* filled skutterudite SrFe4P12: r²SCAN unscreened Drude plasma frequency ħω_p 1.37 eV, energy of the lowest plasmon mode 19.44 eV, solar energy absorption of an opaque layer 59 %, visible light transmission (VLT) through a 10 nm film 31 %, average interband ε₂ between 800 and 2500 nm 9.5
* Sc2HfRh (space group Cmcm): r²SCAN unscreened Drude plasma frequency ħω_p 2.86 eV, lowest bare plasma energy over all polarisations 1.81 eV, energy of the lowest plasmon mode 13.63 eV, localised surface plasmon Q factor (−ε1/ε2) for 633 nm light 0.02, solar energy absorption of an opaque layer 44 %, visible light transmission (VLT) through a 10 nm film 26 %
* CrFe2Ni (space group I-4m2): r²SCAN unscreened Drude plasma frequency ħω_p 4.16 eV, lowest bare plasma energy over all polarisations 4.09 eV, energy of the lowest plasmon mode 12.73 eV, solar energy absorption of an opaque layer 39 %, visible light transmission (VLT) through a 10 nm film 14 %, width of the hyperbolic frequency range 0.00 eV
* Y6Ni2Bi (space group Immm): r²SCAN unscreened Drude plasma frequency ħω_p 1.47 eV, lowest bare plasma energy over all polarisations 1.41 eV, energy of the lowest plasmon mode 12.86 eV, solar energy absorption of an opaque layer 46 %, visible light transmission (VLT) through a 10 nm film 30 %, width of the hyperbolic frequency range 0.00 eV